Calculated properties

Formula, Space group, System, Functional, Result
ferrite (iron), -, "neutral vacancy (V(Fe)), 32-atom supercell", GGA-PBE, density of states N(E) averaged over approximately EF ± 0.4 eV 0.995 states/eV per atom; spin polarization ratio near the Fermi energy 18.54 %; total spin moment per cell 69.04 μB; max. atomic spin moment ms 2.373 μB
trigonal AlCNbTi, P-3m1, "molybdenum substitutional on titanium (Mo(Ti)), sublattice concentration 1/8", GGA-PBEsol, density of states N(E) averaged over approximately EF ± 0.4 eV 0.367 states/eV per atom
Co2NiSi6, P-3m1, -, LDA, density of states N(E) averaged over approximately EF ± 0.4 eV 0.257 states/eV per atom
tetragonal CGe3, P-4m2, "gallium substitutional on germanium (Ga(Ge)) (site 2 of 4), Ga doping level: 4.17%", GGA-PBEsol, density of states N(E) averaged over approximately EF ± 0.4 eV 0.111 states/eV per atom